First-principles data

amorphous Si₃N₄ film surface with NH₂ and NH site densities of 4.3 and 4.3 nm⁻², respectively, full inhibitor layer of 1,2-ethanedithiol (bound by ethanedithiol + NH2* → C2H5S2* + NH3), lateral cell area 1.16 nm², 3.4 molecules per square nanometre by r²SCAN+rVV10 (remark: this method missed its lab check on layers' densities and losses; one patch of a glass that a learned potential made; the slab has a lower form; this layer may not form) → mean reaction energy per molecule -0.29 eV, reaction energy of putting back the most weakly held molecule -0.26 eV
a-HfO₂ with an OH site density of 6.7 sites/nm², full inhibitor layer of acetylacetone (enol) (bound by Hacac + OH* → C5H7O2* + H2O), lateral cell area 1.19 nm², 3.3 molecules per square nanometre by optB88-vdW//r²SCAN+rVV10 (remark: r2SCAN+rVV10 missed its lab check on layers' densities and losses; one patch of a glass that a learned potential made) → mean reaction energy per molecule -0.64 eV, reaction energy of putting back the most weakly held molecule -0.42 eV
clean Ru(0001), full inhibitor layer of benzaldehyde (bound by benzaldehyde → C7H5O* + ½ H2), lateral cell area 1.57 nm², 2.5 molecules per square nanometre by optB88-vdW//r²SCAN+rVV10 (remark: r2SCAN+rVV10 missed its lab check on layers' densities and losses) → mean reaction energy per molecule -2.23 eV, reaction energy of putting back the most weakly held molecule -1.25 eV
clean Cu(100), full inhibitor layer of aniline (bound by aniline → C6H6N* + ½ H2), lateral cell area 1.01 nm², 3.9 molecules per square nanometre by RPBE//r²SCAN+rVV10 (remark: r2SCAN+rVV10 missed its lab check on layers' densities and losses) → mean reaction energy per molecule 0.81 eV, reaction energy of putting back the most weakly held molecule 0.67 eV
amorphous SiO2 with 4.1 OH per nm², full inhibitor layer of pyridine (bound by pyridine → pyridine*), 1.45 nm² cell, 2.1 molecules per nm² by rev-vdW-DF2//r²SCAN+rVV10 (remark: r2SCAN+rVV10 missed its lab check on layers' densities and losses; one more molecule would fit; one patch of a glass that a learned potential made; the slab has a lower form; this layer may not form) → mean reaction energy per molecule -0.91 eV, reaction energy of putting back the most weakly held molecule -0.75 eV
clean W(110), full inhibitor layer of 2,2,6,6-tetramethyl-3,5-heptanedione (enol) (bound by Hthd → C11H19O2* + ½ H2), lateral cell area 1.48 nm², 1.3 molecules per square nanometre by r²SCAN+rVV10 (remark: this method missed its lab check on layers' densities and losses; this form may be reached only by further steps) → mean reaction energy per molecule -3.71 eV, reaction energy of putting back the most weakly held molecule -3.73 eV
hydroxylated monoclinic ZrO₂(1̄11) with 4.5 bridging OH nm⁻², full inhibitor layer of ethanol (bound by EtOH + OH* → C2H5O* + H2O), lateral cell area 1.33 nm², 4.5 molecules per square nanometre by rev-vdW-DF2//r²SCAN+rVV10 (remark: r2SCAN+rVV10 missed its lab check on layers' densities and losses) → mean reaction energy per molecule -0.17 eV, reaction energy of putting back the most weakly held molecule -0.12 eV
a-Al₂O₃ with an OH site density of 7.2 sites/nm², full inhibitor layer of octylphosphonic acid (bound by OctPO3H2 → OctPO3H2*), lateral cell area 1.11 nm², 4.5 molecules per square nanometre by r²SCAN+rVV10 (remark: this method missed its lab check on layers' densities and losses; one patch of a glass that a learned potential made; some protons have moved; the slab has a lower form) → mean reaction energy per molecule -2.32 eV, reaction energy of putting back the most weakly held molecule -2.04 eV